r²SCAN+rVV10 predicts that a top Sn atom (originally bonded to 6 F) carrying 1 CH3CN on SnF4(001) (1.65 nm² cell) has a Bader charge of the Sn atom of 2.84 e, a total Bader charge of the ligands of 0.20 e, an outward displacement of the Sn atom of 0.05 Å, a length of the Sn atom's shortest bond to the surface of 2.07 Å and a number of the Sn atom's remaining bonds to the surface of 5.
r²SCAN+rVV10 gives a neutral Sn atom on Ga's site in GaN(0001) surface with hydrogen adatoms (H on three top atoms in four, 1.05 nm² cell) (remark: the polar slab has an unscreened field; the reference has a trapped carrier, so it depends on that one's depth) a Bader charge of the Sn atom (in the top atomic layer (a covered site)) of 1.87 e, a Bader charge of the Sn atom (in the top atomic layer (a threefold site)) of 1.55 e, a Bader charge of the Sn atom (in the third atomic layer) of 2.02 e and a Bader charge of the Sn atom (in the fifth atomic layer) of 2.04 e.
r²SCAN+rVV10 gives a tin-on-selenium substitution (Sn_Se) in rock salt PbSe a Bader charge of the Sn atom (defect charge +4) of 0.73 e, a Bader charge of the Sn atom (defect charge 0) of -0.30 e, a Bader charge of the Sn atom (defect charge -1) of -0.50 e and a Bader charge of the Sn atom (defect charge -2) of -0.63 e.
r²SCAN+rVV10 predicts that a top Sn atom (originally bonded to 5 O and 1 F) carrying 3 C2H5 (the surface has 3 F fewer) on fluorinated (110)-oriented rutile SnO2 with a surface fluorine concentration of 9.3 atoms nm⁻² (1.29 nm² cell) (remark: a state may be metastable; sensitive to the slab's thickness) has a Bader charge of the Sn atom of 1.67 e, a total Bader charge of the ligands of -0.83 e, an outward displacement of the Sn atom of 2.60 Å, a length of the Sn atom's shortest bond to the surface of 2.17 Å and a number of the Sn atom's remaining bonds to the surface of 1.
r2SCAN gives Sn on Mg's site in MgZn3Se4 (space group P-43m) (an ordered alloy) a Bader charge of the Sn atom (defect charge +2) of 1.31 e, a Bader charge of the Sn atom (defect charge +1) of 1.07 e and a Bader charge of the Sn atom (defect charge 0) of 0.91 e.